Calculations on KUOsO6 (#216) with r²SCAN+U yield a largest site-resolved magnetic moment of 1.17 μ_B, a magnetic polarization J of 0.00 T and an energy change from FM to the most stable non-FM ordering of -110 meV per magnetic atom.
Calculations on Ta3I7 (C2/m) with HSE06 hybrid DFT yield a calculated min. direct gap of 1.41 eV.
With r²SCAN+rVV10, we obtain for monoclinic Ni3Se4 a ratio of Se(p) PDOS to total DOS at EF of 58 %.
With r²SCAN+rVV10, we obtain for Ra7SrO8 (#123) a calculated min. direct gap of 2.18 eV.
Calculations on SrNi2PtO6 (#5) with r2SCAN meta-GGA yield a formation energy per atom of -1.4 eV atom⁻¹.
Calculations on Ba2PdO2Cl2 (#139) with DFT (PBE) yield a volumetric mass density of 5.39 g/cm³, an E_coh per atom of 4.37 eV atom⁻¹ and a density of states at the Fermi level of 0.50 per eV per atom.
Calculations on Nb5VSn2 (#115) with DFT (PBE) yield an atomic volume of 18 A^3/atom.
Calculations on Cs2HfF6 (#225) with HSE06 hybrid DFT yield a calculated Eg of 9.5 eV.
Calculations on Lu3Ni (#62) with DFT (PBE) yield a calculated Eg of 0.0 eV.
Calculations on LaRhAs (P63/mmc) with r2SCAN meta-GGA yield a compression modulus of 109 GPa.
Calculations on Li2SiF6 (#149) with HSE06 hybrid DFT yield a formation energy per atom of -3.3 eV atom⁻¹. When Li2SiF6 (P321) is measured, the formation enthalpy is -2880 kJ/mol (298.15 K).
Calculations on Y2Mo3Si4 (#14) with r2SCAN meta-GGA yield an atomic volume of 17 A^3/atom.